Calculated properties

Task: estimate the DFT (r2SCAN) result for NpNbO6 (space group P-1) (no spin).
Answer: computed direct band gap 1.40 eV

Task: estimate the r2SCAN, an upper bound result for potassium copper indium selenide (K<sub>4</sub>CuIn<sub>5</sub>Se<sub>10</sub>) (space group Cc).
Answer: E<sub>nonpolar</sub> − E<sub>polar</sub> 11.4 meV/atom and barrier height ΔE for switching the polarization from +P to −P 11.4 meV/atom

Task: estimate the DFT (r2SCAN) result for K2Ba2Bi2WTeO12 (space group P2/m).
Answer: magnetic moment per atom 0.00 μB/atom

Task: estimate the hybrid DFT (HSE06) result for LiZrPtIn (space group F-43m).
Answer: computed band gap E<sub>g</sub> 1.44 eV

Task: estimate the hybrid DFT (HSE06) result for BiWSbO6 (space group Pca21).
Answer: computed direct band gap 2.86 eV

Task: estimate the DFT (r2SCAN) result for the (100) surface of zinc platinum oxide (ZnPt<sub>3</sub>O<sub>4</sub>) (space group P-43n).
Answer: surface energy γ 0.88 J/m^2

Task: estimate the Boltzmann equation in r2SCAN+rVV10 result for Al<sub>2</sub>CdSiN<sub>4</sub> (space group Cmc2<sub>1</sub>).
Answer: r2SCAN BTE coherent share of κ<sub>lat</sub> at 300 K 0.46 %, ratio of κ<sub>L</sub> in the most conductive direction to that in the least conductive at 300 K (Boltzmann transport, r²SCAN) 1.31, lowest directional κ<sub>L</sub> at 300 K (r2SCAN, phonon BTE) 49.25 W/(m·K), mean phonon Γ/ω at 300 K (r2SCAN BTE) 0.36 % and mean phonon thermal conductivity κ<sub>ph</sub> at 300 K calculated using r2SCAN with van der Waals corrections 55.0 W/(m·K)

Task: estimate the r2SCAN+rVV10 result for HgIn<sub>2</sub>S<sub>4</sub> (mercury thioindate) (space group I-4).
Answer: shear modulus G 16 GPa and Young's modulus 42 GPa